[transition-state theory on r2SCAN+rVV10] clean (001) surface of C54-TiSi2, reaction Ru(tmm)(CO)3 → Ru(CO)3* + tmm* (Ru(tmm)(CO)3 = tricarbonyl(trimethylenemethane)ruthenium) at a full inhibitor layer of aniline (bound by aniline → C6H6N* + H*; 4.5 per nm²), A = 1.57 nm², P = 10 Pa (remark: not checked against measurements; from a constrained structure, not a true saddle; the inhibitors move aside, over an unknown barrier; the slab has a lower form; with estimated vibrations): Arrhenius activation energy of the reaction from the adsorbed state (250 °C) = 3.85 eV, log10 of the prefactor of the reaction from the adsorbed state in s⁻¹ (250 °C) = 11.4, log10 of the rate constant of the reaction from the adsorbed state in s⁻¹ (250 °C) = -25.6, log10 of the reaction probability per collision (250 °C) = -40.2
[transition-state theory on optB88-vdW//r2SCAN+rVV10] clean Cu(111), reaction [C6H5N]H* + RuO4 → [C6H5N]ORuO2(OH)* at a full inhibitor layer of aniline (bound by aniline → C6H6N* + ½ H2; 5.4 per nm²), A = 1.48 nm², P = 10 Pa (remark: not checked against measurements; with estimated vibrations): Arrhenius activation energy of the reaction from the adsorbed state (250 °C) = 0.61 eV, log10 of the rate constant of the reaction from the adsorbed state in s⁻¹ (250 °C) = 5.7, log10 of the reverse rate constant in s⁻¹ (250 °C) = 0.0, log10 of the reaction probability per collision (250 °C) = -4.8